Computed values

compound; space group; system; functional; calculated band gap [eV]; measured
LaPdAuAg; #160; -; HSE06; 0.0; -
(100)-oriented SrYAgSe₃ surface; #11; 8.0-Å-thick slab; TASK; 2.3; -
La3Rh2CuIn3; P-62m; -; r²SCAN+SOC; 0.0; -
(101)-oriented W₂Mo surface; #139; 11.9-Å-thick slab; HSE03; 0.0; -
LaAuO; P4/nmm; -; AM05; 0.2; -
(10-10)-oriented NbV₂ surface; #194; 13.1-Å-thick slab; HSE12s; 0.0; -
InAlSe2; C2/c; (010) surface, 12.1 Å film; HISS; 1.0; -
YAgSe2; P-421m; -; r2SCAN; 1.4; -
TiNbGe; #129; -; HSE06; 0.0; -
SiTe; #5; -; M06-SX; 0.8; SiTe (amorphous): optical gap = 1.24 eV (mobility edge to mobility edge transition, pump-probe reflectivity)
CsKSe; P4/nmm; -; GW (G₀W₀@r²SCAN); 3.7; -
Sr₂LaTe₃; -; (11-20) thin film, t_film ≈ 9 Å, surface ∥ parent {110}_cubic; r2SCAN; 0.0; -
Hf₃Au₂CuAl₃; #189; -; LDA; 0.0; -
(110)-oriented Y₂ZnIn surface; #123; 12.7-Å-thick slab; HSE06; 0.0; -
(11-20)-oriented Hf₂N₂Se surface; #194; 3.6-Å-thick slab; MS-PBEl; 1.5; -
(10-11)-oriented Ta₃Mo₄ surface; #166; 11.4-Å-thick slab; HSE06; 0.0; -
(110)-oriented Rh₈Ni surface; #139; 16.9-Å-thick slab; r²SCAN+rVV10; 0.0; -
Y4Au3Zn; P4/mmm; (110) surface, 7.5 Å film; vdW-DF-cx; 0.0; -
BaZn; -; (110) thin film, approximately 11 Å thick, with La on the outermost Ba sites; HSE06; 0.0; -
NiAu₂Zn; #99; -; HSE06; 0.0; -
(001)-oriented BaPtGe surface; #198; 10.1-Å-thick slab; PBEsol; 0.0; -
(10-10)-oriented SrPd₂In surface; #194; 11.9-Å-thick slab; LDA (VWN); 0.0; -
Mn₂FePtNi₆Pd₂; #1; -; HSE06; 0.0; -
(11-20)-oriented CaHgBr₂ surface; #166; 14.5-Å-thick slab; r2SCAN; 3.0; -